Computed values

Crystal; Symmetry; Theory; Bulk elastic modulus [GPa]
La3Li3Bi3Sb; Cc; MACE-MPA-0 (machine-learned potential); 41
LiLuSe2; R-3m; r²SCAN; 46
Ba3Au4; Immm; GGA-PBEsol; 40
Ta3NbP4; Imm2; PET-OMat-S (machine-learned potential); 197
Mg2Zn3Se2Te3; R3m; MACE-MPA-0+D3(BJ) (machine-learned potential); 49
Ga2TeS; P63mc; PET-OMat-S+D3(BJ) (machine-learned potential); 30
CuAuAg7; P312; GGA-PBEsol; 129
half-Heusler TiCoAs; -; GGA-PBEsol; 181
CaZn2GaAl; I-4m2; PET-OMat-S (machine-learned potential); 57
Y2C3N6; C2/m; r²SCAN; 109
NiPd4Ag3; Fmmm; MACE-MPA-0 (machine-learned potential); 121
ZrAg5; P4/mmm; EAM (force field); 99
KRuO3; P21/c; MACE-MPA-0 (machine-learned potential); 21
Pb2SSe; Cm; GGA-PBEsol; 56
Mg2Pd3Sn; C2/m; GGA-PBEsol; 121
Zr2Mo3Si4; P21/c; GGA-PBEsol; 201
HfTi2CrC4; C2/m; SevenNet-l3i5 (machine-learned potential); 241
ZrCuGe; I4/mmm; HISS; 140
NiSbO2; C2221; PET-OMat-S (machine-learned potential); 65
Al2Si2SO5; Cm; Hartree-Fock; 158
Tl2Pb2Se3; C2/m; GGA-PBEsol; 25
Ba2In3GaO8; R-3m; r²SCAN; 124
La2Ru2Ga2C; C2/m; GGA-PBEsol; 88
WCoPt2; I4/mmm; GGA-PBEsol; 306